Calculated properties

Crystal  Symmetry  System  Method  Remark  Seebeck coefficient at 600 K (doping 1e+18 per cm³) [μV/K]  Seebeck coefficient at 600 K (doping 1e+19 per cm³) [μV/K]  Seebeck coefficient at 600 K (doping 1e+20 per cm³) [μV/K]  Seebeck coefficient at 600 K (doping 1e+21 per cm³) [μV/K]
KBrF4  I4/mcm  holes  r²SCAN+SOC  The holes are so heavy that they may hop rather than move in bands, which the calculation assumes  852  653  455  252
ordered RuSe0.5S1.5  P21  mobile holes (h⁺)  r²SCAN+SOC  The undoped crystal's own electrons and holes change the coefficient by 10 μV/K or more up to 10¹⁸ per cm³ at 600 K and up to 10²⁰ at 900 K, and the second set's often at heavier doping and lower temperature too. Those values, of which some even have their sign reversed, hang on the gap, and on giving electrons and holes the same relaxation time. r2SCAN usually makes a gap too narrow. HSE06 gives these bands a gap of 1.45 eV  468  641  448  254
In2TeSe2  C2/m  electrons  r²SCAN+SOC  The undoped crystal's own electrons and holes change the coefficient by 10 μV/K or more up to 10¹⁹ per cm³ at 900 K, and the second set's often at heavier doping and lower temperature too. Those values hang on the gap, and on giving electrons and holes the same relaxation time. r2SCAN usually makes a gap too narrow. HSE06 gives these bands a gap of 0.91 eV  -549  -364  -198  -75
LiInP2O7  P21  mobile holes (h⁺)  r²SCAN+SOC  The holes are so heavy that they may hop rather than move in bands, which the calculation assumes  812  613  415  214